First-principles data

r2SCAN gives Cs3Br2Cl (space group Cmcm) a mean Br–neighbor distance (6 nearest neighbors) of 3.637 angstrom.

r2SCAN gives monoclinic CsRb2InBr4 (space group P2/m) a mean Br–neighbor distance (6 nearest neighbors) of 3.480 angstrom.